Calculated properties

Formula	Space group	Case	Method	Nearest-neighbour distance d_NN of W (neighbour: C), charge +4 [angstrom]	Nearest-neighbour distance d_NN of W (neighbour: C), charge +3 [angstrom]	Nearest-neighbour distance d_NN of W (neighbour: C), charge +2 [angstrom]	Nearest-neighbour distance d_NN of W (neighbour: C), charge +1 [angstrom]	Nearest-neighbour distance d_NN of W (neighbour: C), charge 0 [angstrom]
3C-SiC	F-43m	W interstitial defect	HSE06	1.82	1.91	1.83	1.81	1.81